Simulation summary

r2SCAN+rVV10 gives the P63/mmc Ru2B3(10-12)/I4/mmm Rb2HgO2(110) interface a shortest interatomic distance across the interface of 1.30 Å and an interface dipole of 2.21 eV.

r2SCAN+rVV10 with HSE06 band edges gives the Fm-3m Ag(111)/Pmc21 ScAlN2(110) [wurtzite (10-10)] interface, fit 4 (remark: this method failed a lab check: a barrier's change between two metals on one substrate) a Schottky barrier to the conduction band of 2.20 eV and a Schottky barrier to the valence band of 2.01 eV.

r2SCAN+rVV10 with HSE06 band edges gives the Pm-3m NbIr3(100)/P63mc MgTe(10-10) interface, fit 2 (remark: this method failed a lab check: a barrier's change between two metals on one substrate) a Schottky barrier to the conduction band of 1.92 eV and a Schottky barrier to the valence band of 1.19 eV.

r2SCAN gives the W-Cu-Al compound W2CuAl5 (P4/mmm, no. 123) a volume of 14.5 Å³/atom.

r2SCAN+rVV10 with HSE06 band edges predicts that C2/c Nb2O5(111) covered by P-1 Ca2V2O7(101) has an Ev(film) - Ev(substrate) of -0.172 eV and an Ec(film) - Ec(substrate) of 0.232 eV.

r2SCAN+rVV10 with HSE06 band edges predicts that Fddd SrN6(011) covered by F-43m InP(110) has an Ev(film) - Ev(substrate) of 1.86 eV and an Ec(film) - Ec(substrate) of -1.68 eV.

r2SCAN+rVV10 with HSE06 band edges gives Pnma SrSnO3(010) covered by Cmcm Sr3Sn2O7(100) an Ev(film) - Ev(substrate) of -0.0418 eV and an Ec(film) - Ec(substrate) of 0.515 eV.

HSE06 gives ZnMg2Se2S (Cmc21, no. 36) a HSE06 minimum same-k energy spacing from the lowest conduction band to the next near the conduction band minimum (up to 5 eV) of 1.02 eV.

r2SCAN+rVV10 predicts that F-43m BeTe(110) on I4/mmm K2HgO2(001) has a work of separation of 0.174 J m⁻², a shortest interatomic distance across the interface of 3.45 Å and an interface dipole of 0.491 eV.

r2SCAN gives the yttrium iron carbide Y2FeC2 (C2/m, no. 12) a mass of Al taken up in step 1 relative to initial sample mass of 2.6 %.

r2SCAN+rVV10 predicts that I41/amd Sn(100) on I4/mmm TiAl3(112), fit 2 has a work of separation of 1.75 J m⁻², a shortest interatomic distance across the interface of 2.78 Å and a Φ(film) − Φ(substrate) of -0.0461 eV.

HSE06 with spin–orbit coupling predicts that the In0.3125Al0.5Ga0.1875P/In0.125Al0.1875Ga0.6875As heterojunction on GaAs(001) has an Ec(second layer) - Ec(first layer) of -0.0291 eV, an Ev(first layer) - Ev(second layer) of -0.656 eV, a calculated energy gap of the first layer of 2.07 eV and a calculated energy gap of the second layer of 1.38 eV.

r2SCAN+rVV10 with HSE06 band edges predicts that P63/mmc Li3P(10-11) covered by P4/nmm ThOTe(001) has an Ev(film) - Ev(substrate) of -0.542 eV and an Ec(film) - Ec(substrate) of -1.29 eV.

r2SCAN+rVV10 with HSE06 band edges predicts that the P63/mmc PtSn(10-10)/R3m InSe(0001) interface (remark: this method failed a lab check: a barrier's change between two metals on one substrate) has a Schottky barrier to the conduction band of -0.0825 eV and a Schottky barrier to the valence band of 1.21 eV.

r2SCAN+rVV10 predicts that the Fm-3m Au(100)/Fm-3m SnTe(100) interface (remark: this method failed a lab check: work of separation) has a work of separation of 1.25 J m⁻².

a dielectric-dependent hybrid with spin–orbit coupling gives the NaNb0.75Ta0.25O3/SrTiO3 heterojunction on NaNb0.75Ta0.25O3(001) (remark: this method failed a lab check: barrier for electrons) an Ec(second layer) - Ec(first layer) of 0.289 eV.

r2SCAN+rVV10 with HSE06 band edges gives P63mc BeO(10-10) covered by I4/mmm Sr2TiO4(001) an Ev(film) - Ev(substrate) of 1.52 eV and an Ec(film) - Ec(substrate) of -4.54 eV.

r2SCAN+rVV10 gives the Pbcn V2C(110)/C2/m Nb2Se(001) interface a work of separation of 2.84 J m⁻², a shortest interatomic distance across the interface of 2.21 Å and a Φ(film) − Φ(substrate) of -0.407 eV.

r2SCAN+rVV10 predicts that the I4/m Nb5Se4(110)/R3m Sb2TeSe2(0001) interface has a shortest interatomic distance across the interface of 3.04 Å and an interface dipole of -0.376 eV.

r2SCAN+rVV10 predicts that the R-3 ZnTiO3(10-14)/F-43m InP(110) interface has a work of separation of 0.380 J m⁻², a shortest interatomic distance across the interface of 1.68 Å and an interface dipole of 0.431 eV.

r2SCAN+rVV10 gives Fm-3m Pt(100) on Fdd2 Ba3P4(110), fit 3 a shortest interatomic distance across the interface of 2.23 Å and an interface dipole of 2.73 eV.

r2SCAN+rVV10 with HSE06 band edges gives Pm-3m SrTiO3(110) covered by Pa-3 PtP2(100), fit 3 an Ev(film) - Ev(substrate) of 2.47 eV and an Ec(film) - Ec(substrate) of 0.888 eV.

r2SCAN+rVV10 with HSE06 band edges predicts that the Fm-3m Ag(100)/Fm-3m SrS(100) interface (remark: this method failed a lab check: a barrier's change between two metals on one substrate) has a Schottky barrier to the conduction band of 1.07 eV and a Schottky barrier to the valence band of 2.35 eV.

r2SCAN+rVV10 with HSE06 band edges gives R-3 MnTiO3(10-14) on Fm-3m Cs2PbCl6(110) an Ev(film) - Ev(substrate) of 0.813 eV and an Ec(film) - Ec(substrate) of 1.75 eV.